First-principles data

According to LAK on r2SCAN geometries, an O atom (neighbours In at 2.06 Å (which has 5 O), In at 2.17 Å (6 O), In at 2.20 Å (5 O), In at 2.27 Å (5 O); 2.39 Å from the defect) at an O vacancy holding one H (charge +1; as H on metal; the missing O was bonded to 4 In; nearest metals In at 1.9 Å, In at 2.1 Å, In at 2.4 Å, In at 2.6 Å and In at 3.3 Å) in amorphous In-Zn mixed oxide with a molar In-to-Zn ratio of 2:1 (remark: such values missed their lab check; a learned potential made the glass) has a quadrupole coupling C_Q of ¹⁷O of 1.95 MHz and a field-gradient asymmetry η of 0.25.
According to rev-vdW-DF2, SiHCl3* dissociation into SiHCl2* and Cl* on Si-terminated Mo3Si(110) with 5.9 preadsorbed I atoms per nm² (1.35 nm² cell) (remark: not checked against measurements; an adsorbed state may be short-lived) has a reaction energy (each species adsorbed separately) of 1.59 eV.
According to DFT (r2SCAN), the silicon–hydrogen complex (Si_Al–H_i) in rhombohedral LaAlO3 (space group R-3c, No. 167) (charge 0, C1 symmetry, atom: the defect's Si, with 6 O as neighbours) (remark: may depend on the cell's size and k-points) has an on-site force constant (stiffest axis, with all other atoms held) of 33.1 eV/Å², an on-site force constant (middle axis, with all other atoms held) of 22.0 eV/Å² and an on-site force constant (softest axis, with all other atoms held) of 21.4 eV/Å².
According to r2SCAN+rVV10//rev-vdW-DF2, an adlayer of CH on the Al-terminated (110) surface of D0₂₃-type ZrAl3 (1.47 nm² cell) (remark: not checked against measurements) has a mean formation energy per adsorbate (0.7 per nm², against CH4(g) and H2(g)) of 1.07 eV, a mean formation energy per adsorbate (4.1 per nm², against CH4(g) and H2(g)) of 1.41 eV, a mean formation energy per adsorbate (6.1 per nm², against CH4(g) and H2(g)) of 1.48 eV and a mean formation energy per adsorbate (8.2 per nm², against CH4(g) and H2(g)) of 1.54 eV.
According to HSE06 on r2SCAN geometries, an In atom (bonded to 5 O; 3.14 Å from the defect) at interstitial H (charge -1; as a hydroxyl; nearest metals In at 2.5 Å, In at 2.6 Å, In at 2.8 Å, In at 2.8 Å and In at 3.0 Å) in amorphous In2O3 (remark: such values missed their lab check, which had only other elements; a learned potential made the glass; it may ionize in a larger cell; metals trap two of the electrons, and in HSE06 such forms are almost never as stable as charge +1; includes a lasting rearrangement of the glass) has a quadrupole coupling C_Q of ¹¹⁵In of -239 MHz.
According to RPBE on r2SCAN geometries, vacancy-assisted tungsten migration in cubic NiSi2 (space group Fm-3m, No. 225) (on Ni's site, paired with a vacancy of Ni) (remark: not checked against measurements; activation energies built on it missed their lab check) has a migration barrier (in all three dimensions) of 3.00 eV and a top of the highest hop in which the guest moves (above the lowest guest-vacancy pair) of 3.00 eV.
According to r2SCAN+rVV10, the band of the symmetric C-H stretch of CH3 bonded to Si (one mode per cell) at the reacting site after the step SiH3CH3(g) → SiH2CH3* + H* (at neighbouring atoms of two dimers in one row (bare Si and bare Ge)) on bare silicon (001) surface with a 2×1 reconstruction (2.4 nm² cell) (remark: not checked against measurements; the product may have lower forms) has an infrared intensity (per cell, field normal to the surface) of 0.2 km/mol.
At the r2SCAN+rVV10 on rescaled r2SCAN geometries level, Br trapped at a vacancy of Al in PtAl2 (space group Fm-3m) (Br next to 4 Pt and 6 Al, including the vacancy's formation, Br taken from Br2 gas, removed Al referred to the pure element) (remark: not checked against measurements) shows a solution energy (without zero-point energy) of 2.41 eV and a solution energy (with zero-point energy from r2SCAN) of 2.42 eV.
According to B3LYP-D4/C-PCM, the first intermediate in the aqueous cleavage of the Ge-O bond of GeF3-OSi(OH)3 (a cluster model of a silicate of Ge) by water (3 further explicit waters, in pure water, associative path; at this point: adduct) has a Ge-O distance (bond to the leaving group) of 1.757 Å.
According to transition-state theory on r2SCAN+rVV10, the etch step (*Ge)2(*GeI)GeI + HF(g) → (*Ge)2GeIF + *GeHI (HF breaking the Ge-Ge dimer bond) on Ge(100)-(2×1) passivated with one I per dimer atom (two per dimer) (1.28 nm² cell) (remark: this method missed its lab check on barriers; a lower path may exist) has a log10 of the rate of crossing the barrier in s⁻¹ (from the gas at 1 Torr, per free site, 25 °C) of -28.5, a log10 of the rate of crossing the barrier in s⁻¹ (from the gas at 1 Torr, per free site, 250 °C) of -15.0, a log10 of the rate of crossing the barrier in s⁻¹ (from the gas at 1 Torr, per free site, 600 °C) of -7.7, a log10 of the rate constant of crossing the barrier in s⁻¹ (from the adsorbed state, 25 °C) of -23.6 and a log10 of the rate constant of crossing the barrier in s⁻¹ (from the adsorbed state, 250 °C) of -8.7.
At the rev-vdW-DF2 level, the band of the Ga-O stretch of O bonded to Ga and Si (one mode per cell) at the reacting site before the step O-H* + O-SiH2(NHtBu)* → (O)2SiH2* + tBuNH2 (earlier: SiH2(NHtBu)2 binds at O-H and loses NHtBu as tBuNH2) on OH-terminated amorphous InGaZnO4 (6.9 OH nm⁻²) (1.2 nm² cell) (remark: such values missed their lab check in r2SCAN+rVV10; one small patch, and a learned potential made the glass) shows a harmonic wavenumber of 516 cm-1.
According to r2SCAN with HSE06 band edges, Ni on Hf's site in HfO2 (space group P42/nmc) (remark: less sure for a partly filled d or f shell; the host's gap may be too narrow; this method missed its lab check) has a transition level above valence band (-2/-3) of 4.58 eV, a transition level below conduction band (-2/-3) of 1.79 eV, a transition level above valence band (-3/-4) of 5.00 eV and a transition level below conduction band (-3/-4) of 1.36 eV.
At the HSE06-D3(BJ)//r2SCAN+rVV10 level, the reaction O-SiCl3* + N2H4 → O-SiCl2(NHNH2)* + HCl (co-reactant's ligand exchange; following O-H* + SiCl4 → O-SiCl3* + HCl; the grafted Si is bonded to one O of the surface) on low-cristobalite SiO2(101) carrying 4.9 single (Q³) SiOH groups per 100 Å² (1.63 nm² cell) shows a theoretical gap of the thin slab with its surface states (before the step) of 7.69 eV, a highest occupied level of the slab (before the step, relative to vacuum) of -9.15 eV, a lowest unoccupied level of the slab (before the step, relative to vacuum) of -1.46 eV, a theoretical gap of the thin slab with its surface states (after the step, with any gaseous product gone) of 6.38 eV, a highest occupied level of the slab (after the step, with any gaseous product gone, relative to vacuum) of -7.59 eV and a lowest unoccupied level of the slab (after the step, with any gaseous product gone, relative to vacuum) of -1.21 eV.
According to hybrid DFT (HSE06), an O vacancy near the interface of orthorhombic HfO2(100) on amorphous Al2O3 (5.9 Å into the orthorhombic HfO2 from interface 1, at a site bonded to 3 Hf) (remark: one site in one model; this method missed its lab check) has a transition level above valence band of orthorhombic HfO2 (0/-2) of 5.22 eV, a transition level below conduction band of orthorhombic HfO2 (0/-2) of 0.81 eV, a transition level above valence band of amorphous Al2O3 (0/-2) of 4.95 eV and a transition level below conduction band of amorphous Al2O3 (0/-2) of 0.49 eV.
At the rev-vdW-DF2 level, an ordered monolayer of the carboxylic acid C12H22O2 (R-COOH → RCOO* + ½ H2, R = undec-10-enyl) on bare Ag(111) surface (4.63 molecules per nm², 1 per cell) (remark: this kind of calculation missed its lab check; such tilts were far too large) shows a tilt of the tails from the surface normal of 36 degrees.
According to ωB97X-D3(BJ), the gas-phase reaction HfCp2Cl2 + cyclo[CH2SiH2CH2SiH2] → Hf(CH2SiH2CH2SiH2(cyclo[CHCHCHCHCH]))CpCl2 (second reactant: a molecular model of a carbosilane ring of two Si; surface modeled: a low-k organosilicate) has a reaction entropy at 298 K and 1 bar of -153.3 J/(mol K) and a zero-point contribution to the reaction enthalpy of -1.0 kJ/mol.